* A15 V3Au, +1% strain applied along the [110] axis: MS-B86bl density of states N(E) averaged over approximately E_F ± 0.2 eV 1.614 states/eV per atom
* Mn2CoGe (space group P4/mmm): HSE06 (remark: doubtful: it relaxed to a cell whose proportions differ from the given one's by over 8%) density of states N(E) averaged over approximately E_F ± 0.2 eV 0.285 states/eV per atom, spin polarization near the Fermi level -10.46 %, Voigt–Reuss–Hill shear modulus 59.40 GPa, Young's modulus (Voigt–Reuss–Hill average) 141.7 GPa, C11 150.9 GPa, C12 38.95 GPa